PBEsol gives CoCuAg8 intermetallic in Cmmm, #65 (remark: not the ground state) a net magnetic moment of 0.13 μB per atom.
WC gives Ba3Al2 intermetallic in P-3m1, #164 a computed band gap of 0.00 eV.
HISS predicts that RaAuSF in P4/nmm has a volume of 22.1 Å³ per atom.
r2SCAN predicts that Ru4GeSi3 in R3 has a formation energy of -0.55 eV per atom.
WC predicts that SrAuPtSi2 (strontium gold platinum silicide) in I-4m2, #119 has a volume of 19.0 Å³ per atom.
As measured, unstrained SnS2 (CdI2 type, P-3m1) has a smallest direct gap of 2.88 eV (single crystal, forbidden direct transitions, optical absorption). rVV10 gives SnS2 in R-3m (-0.8% biaxial strain in the (0001) plane) a computed smallest direct gap of 1.373 eV.
r2SCAN gives Cu4MnSe4 (copper manganese selenide) in I-42m, #121 (under 4 GPa pressure) a net magnetic moment of 0.36 μB per atom.
r2SCAN gives MgCdZn2Se2S2 in C2 (-2.25% biaxial strain in the (001) plane, other dimensions held) (remark: without LO-TO splitting) a highest zone-center phonon frequency of 386 cm⁻¹.